Computed values

Within LDA, BaO6Ru2Sr in #194 (remark: doubtful: it includes the strain energy of another functional's geometry) is found to have an energy of mixing ΔE_mix (reference states: BaRuO3 and SrRuO3, both in space group P63/mmc) of -2.715 meV atom⁻¹.